Calculated properties

## CH3 bound to the Si-terminated (210) face of TiSi (unit cell with b < c < a)
optB88-vdW//rev-vdW-DF2 results
remark: the same calculation in rev-vdW-DF2 missed its lab check
adsorption energy (negative if bound): -1.98 eV
formation energy (against CH4(g) and H2(g)): 0.43 eV